Calculations on Cs2UO4 in I4/mmm (+0.75% biaxial strain in the (001) plane) with DFT (PBEsol) yield a volume of 20.4 Å³ per atom.

Calculations on BaScSiF in P4/nmm with SevenNet-0 (machine-learned potential) yield a volume of 24.7 Å³ per atom.